Computed values

HSE06-D3(BJ)//r2SCAN+rVV10 gives the etch step (*O)2Si(OH)2 + H2O(g) → (*O)Si(OH)3 + *OH (H2O breaking the Si-O back bond; once the site has reacted with 1 H2O) on amorphous SiO2 surface with 1.4 free OH/nm² (at the Si that starts bonded to O at 1.61, O at 1.62, O at 1.63 and O at 1.63 Å, whose 1.63 Å bond breaks, 1.45 nm² cell) (remark: one patch of a glass that a learned potential made; one site of one small amorphous model; the surface is metastable, as it has a lower form) a calculated initial thin-slab band gap including surface states of 6.86 eV, a vacuum-aligned HOMO level of the starting slab of -8.57 eV, a slab LUMO energy vs. vacuum before the reaction step of -1.71 eV, a calculated thin-slab energy gap at the reaction saddle point, taking surface states into account of 6.79 eV and a calculated band gap of the thin slab with adsorbed products, including surface states of 7.03 eV.

r2SCAN+rVV10 predicts that the etch step (*Ge)GeF3 + HF(g) + NH3(g) → *GeH + GeF4(g) + NH3(g) (HF breaking the last Ge-Ge back bond, with NH3 as the proton's relay; once the site has reacted with 2 HF) on Ge(100)-(2×1), with one H on each dimer atom (1.28 nm² cell) (remark: its k-points omit Γ, so the gap may be too wide; may include the relief of strain in an etched pit) has a calculated electronic gap of the thin product slab (surface states included, no gas-phase products present) of 1.50 eV.

HSE06-D3(BJ)//r2SCAN+rVV10 gives the reaction OH* + H* → O* + H2(g) (elimination from an adsorbed fragment; the group's H leaves with the other site's H, and its O atom bonds to that site) at two bonded surface atoms (Al-OH and N-H) on (10-10)-oriented AlN surface, otherwise free of adsorbates (1.23 nm² cell) (remark: its k-points omit Γ, so the gap may be too wide) a calculated band gap of the thin slab before the reaction step (surface states included) of 4.19 eV, a vacuum-referenced highest occupied level of the unreacted slab of -6.56 eV, an energy of the slab's lowest unoccupied state relative to the vacuum level before reaction of -2.37 eV, a calculated final-state band gap Eg of the thin slab (with surface states, without any gas-phase product) of 4.22 eV, an E_HOMO (slab, vs. vacuum, after reaction, any gas product removed) of -6.63 eV and an E_LUMO − E_vac of the slab after reaction, with any gaseous byproduct removed of -2.41 eV.

HSE06-D3(BJ)//r2SCAN+rVV10 predicts that the reaction SiHCl* → SiCl* + H* (decomposition of an adsorbed fragment; the group's H moves to a surface Ge atom that is two bonds from its site) bridging the two atoms of one dimer (Ge and Ge) on otherwise bare Si(001) 2×1 surface whose outermost layer is Ge (2.36 nm² cell) (remark: its k-points omit Γ, so the gap may be too wide) has a calculated band gap of the thin slab before the reaction step (surface states included) of 1.07 eV, a vacuum-referenced highest occupied level of the unreacted slab of -5.27 eV, an energy of the slab's lowest unoccupied state relative to the vacuum level before reaction of -4.20 eV, a calculated E_LUMO − E_HOMO of the thin slab in the TS configuration (surface states counted) of 0.96 eV and a calculated thin-slab band gap including surface states with the products adsorbed of 0.73 eV.

HSE06-D3(BJ)//r2SCAN+rVV10 gives the etch step (*N)2(*NH)Si(NH2) + HCl(g) → (*N)2SiCl(NH2)···*NH2 (HCl adding across the Si-N back bond (to *NH)) on a-Si3N4 surface at coverages of 4.3 nm⁻² for NH2 and 4.3 nm⁻² for NH (at the Si that starts bonded to N at 1.71, N at 1.71, N at 1.81 and N at 1.85 Å, 1.16 nm² cell) (remark: one patch of a glass that a learned potential made; one site of one small amorphous model; the surface is metastable, as it has a lower form) a calculated initial thin-slab band gap including surface states of 4.34 eV, a vacuum-aligned HOMO level of the starting slab of -5.17 eV and a slab LUMO energy vs. vacuum before the reaction step of -0.83 eV.

HSE06-D3(BJ)//r2SCAN+rVV10 predicts that the etch step (*Si)GeI3 + H2O(g) → *SiH + GeI3(OH)(g) (H2O breaking the last Ge-Si back bond) on H-Si(111) surface with each top Si atom singly terminated (1.15 nm² cell) (remark: a structure isn't fully relaxed; its electronic state is in doubt; its k-points omit Γ, so the gap may be too wide) has a calculated thin-slab energy gap at the reaction saddle point, taking surface states into account of 0.63 eV.

HSE06-D3(BJ)//r2SCAN+rVV10 gives the reaction O-H* + ZrI4 → O-ZrI3* + HI (first ligand exchange) on hydroxylated monoclinic HfO2(-111), with 2.3 terminal OH and 2.3 bridging OH per nm² (1.31 nm² cell) a calculated band gap of the thin slab before the reaction step (surface states included) of 5.93 eV, a vacuum-referenced highest occupied level of the unreacted slab of -7.75 eV and an energy of the slab's lowest unoccupied state relative to the vacuum level before reaction of -1.82 eV.

HSE06-D3(BJ)//r2SCAN+rVV10 predicts that the etch step CHF3(g) → CF2 (near the surface, with no covalent bond to it) + F (on 1 Al) + H (on 1 O) (CHF3 breaking its C-F bond) on pristine amorphous Al2O3 (1.11 nm² cell) (remark: one patch of a glass that a learned potential made) has a calculated initial thin-slab band gap including surface states of 5.36 eV, a vacuum-aligned HOMO level of the starting slab of -8.05 eV, a slab LUMO energy vs. vacuum before the reaction step of -2.69 eV and a calculated band gap of the thin slab with adsorbed products, including surface states of 5.09 eV.